DFT results

La2MoO6 (space group I41/acd) | DD-r²SCANH with spin-orbit coupling | excess of the least direct gap over the band gap by DD-r2SCANH: 0.13 eV